Computed values

| Compound | Case | Theory | Remark | Result |
|---|---|---|---|---|
| the reaction NH3* + Cl* → NH2* + HCl* on Mo/Si-terminated tetragonal MoSi2(110) | - | harmonic transition-state theory on RPBE//rev-vdW-DF2 | - | log₁₀(k_1/s⁻¹), forward step, per site with θ = 1 for each adsorbed reactant, T = 200 °C -4.4; log₁₀(k_1/s⁻¹), forward step, per site with θ = 1 for each adsorbed reactant, T = 300 °C -1.6; log₁₀(k_1/s⁻¹), forward step, per site with θ = 1 for each adsorbed reactant, T = 400 °C 0.3; log10 k_b (s⁻¹ per site, unit coverages) at 300 °C 10.0 |
| Ti(HI)NI3* formation from Ti(NH)I4* on N/Ti-terminated TiN(100) | - | harmonic transition-state theory on rev-vdW-DF2 | this method missed its lab check on barriers; a much lower path may exist; only an estimate, as no saddle converged | base-10 logarithm of the forward reaction rate constant in s⁻¹ at 200 °C -29.9; base-10 logarithm of the forward reaction rate constant in s⁻¹ at 300 °C -22.3; base-10 logarithm of the forward reaction rate constant in s⁻¹ at 400 °C -17.0; log10 k_r (s⁻¹) for the reverse reaction at 300 °C -12.8 |
| the reaction Mo((CH3)3CN)2(N(CH3)2)2(NH3)* → Mo((CH3)3CN)2(N(CH3)2)2* + NH3* on Mo/N-terminated β-Mo2N(001) | - | harmonic transition-state theory on rev-vdW-DF2 | this method missed its lab check on barriers; the program warned about an electronic state | base-10 logarithm of the forward reaction rate constant in s⁻¹ at 200 °C 9.2; base-10 logarithm of the forward reaction rate constant in s⁻¹ at 300 °C 10.1; base-10 logarithm of the forward reaction rate constant in s⁻¹ at 400 °C 10.8; log10 k_b (s⁻¹ per site, unit coverages) at 300 °C 0.3 |
| the reaction cyclo[C(CF3)CHC(CF3)OSiO]* → SiOC(CF3)(CHC(CF3)(O))* on Ir(211) | - | harmonic transition-state theory on optB88-vdW//rev-vdW-DF2 | the same calculation in rev-vdW-DF2 missed its lab check on barriers | base-10 logarithm of the forward reaction rate constant in s⁻¹ at 200 °C 6.3; base-10 logarithm of the forward reaction rate constant in s⁻¹ at 300 °C 7.4; base-10 logarithm of the forward reaction rate constant in s⁻¹ at 400 °C 8.2; log10 k_r (s⁻¹) for the reverse reaction at 300 °C 7.9 |
| CHCHCC* → C2H2* + C2* on Al/Rh-terminated RhAl(110) | - | harmonic transition-state theory on optB88-vdW//rev-vdW-DF2 | the same calculation in rev-vdW-DF2 missed its lab check on barriers | base-10 logarithm of the forward reaction rate constant in s⁻¹ at 200 °C -2.6; base-10 logarithm of the forward reaction rate constant in s⁻¹ at 300 °C 0.1; base-10 logarithm of the forward reaction rate constant in s⁻¹ at 400 °C 2.0; log10 k_b (s⁻¹ per site, unit coverages) at 300 °C 0.1 |
| reaction Ru(CH2C(CH)CH2)(cymene)* → Ru(cymene)* + CH2C(CH)CH2* on Ru(0001) | cymene: p-cymene | harmonic transition-state theory on r2SCAN+rVV10//rev-vdW-DF2 | the same calculation in rev-vdW-DF2 missed its lab check on barriers | base-10 logarithm of the forward reaction rate constant in s⁻¹ at 200 °C 9.0; base-10 logarithm of the forward reaction rate constant in s⁻¹ at 300 °C 9.7; base-10 logarithm of the forward reaction rate constant in s⁻¹ at 400 °C 10.2; log10 k_b (s⁻¹ per site, unit coverages) at 300 °C 9.4 |
| loss of one H atom from adsorbed CH2CCH to the Cu(111) surface, leaving CH2CC* and H* | - | harmonic transition-state theory on RPBE//rev-vdW-DF2 | - | base-10 logarithm of the forward reaction rate constant in s⁻¹ at 200 °C -1.1; base-10 logarithm of the forward reaction rate constant in s⁻¹ at 300 °C 1.4; base-10 logarithm of the forward reaction rate constant in s⁻¹ at 400 °C 3.1; log10 k_b (s⁻¹ per site, unit coverages) at 300 °C 4.8 |
| loss of one O atom from adsorbed MoOBr2 to the Mo(110) surface, leaving MoBr2* and O* | - | harmonic transition-state theory on r2SCAN+rVV10//rev-vdW-DF2 | the same calculation in rev-vdW-DF2 missed its lab check on barriers; the saddle has no imaginary mode on a rigid slab; the barrier may be too low, as DFT didn't follow the whole path | base-10 logarithm of the forward reaction rate constant in s⁻¹ at 200 °C 12.2; base-10 logarithm of the forward reaction rate constant in s⁻¹ at 300 °C 12.2; base-10 logarithm of the forward reaction rate constant in s⁻¹ at 400 °C 12.2; log10 k_b (s⁻¹ per site, unit coverages) at 300 °C 7.3 |
| elementary step BH2N(C(CH3)(NCH3))(CH3)* → BHN(C(CH3)(NCH3))(CH3)* + H* on the (0001) surface of cobalt | - | harmonic transition-state theory on optB88-vdW//rev-vdW-DF2 | the same calculation in rev-vdW-DF2 missed its lab check on barriers | base-10 logarithm of the forward reaction rate constant in s⁻¹ at 200 °C 10.1; base-10 logarithm of the forward reaction rate constant in s⁻¹ at 300 °C 10.6; base-10 logarithm of the forward reaction rate constant in s⁻¹ at 400 °C 11.0; log10 k_b (s⁻¹ per site, unit coverages) at 300 °C 11.6; log₁₀ of the surface reaction probability per collision from the gas phase at 300 °C 0.0 |
| the reaction AlH(CH3)2I* → AlH(CH3)2* + I* on Al-terminated Al3Ta(110) | - | harmonic transition-state theory on r2SCAN+rVV10//rev-vdW-DF2 | the same calculation in rev-vdW-DF2 missed its lab check on barriers; the barrier may be too low, as DFT didn't follow the whole path | base-10 logarithm of the forward reaction rate constant in s⁻¹ at 200 °C 8.8; base-10 logarithm of the forward reaction rate constant in s⁻¹ at 300 °C 9.4; base-10 logarithm of the forward reaction rate constant in s⁻¹ at 400 °C 9.7; log10 k_b (s⁻¹ per site, unit coverages) at 300 °C 5.7 |
| reaction Ir(C2H4)(Cp)* → Ir(C2H4)* + (Cp)* on Al/Ir-terminated IrAl(110) | - | harmonic transition-state theory on rev-vdW-DF2 | this method missed its lab check on barriers | base-10 logarithm of the forward reaction rate constant in s⁻¹ at 200 °C 5.2; base-10 logarithm of the forward reaction rate constant in s⁻¹ at 300 °C 6.5; base-10 logarithm of the forward reaction rate constant in s⁻¹ at 400 °C 7.5; log10 k_b (s⁻¹ per site, unit coverages) at 300 °C 7.0 |
| loss of one H atom from adsorbed NHN to the Rh(211) surface, leaving N2* and H* | - | harmonic transition-state theory on RPBE//rev-vdW-DF2 | the barrier may be far too high, as the path may not begin at the reactant's lowest pose | base-10 logarithm of the forward reaction rate constant in s⁻¹ at 200 °C 9.2; base-10 logarithm of the forward reaction rate constant in s⁻¹ at 300 °C 10.1; base-10 logarithm of the forward reaction rate constant in s⁻¹ at 400 °C 10.8; log10 k_b (s⁻¹ per site, unit coverages) at 300 °C -3.1 |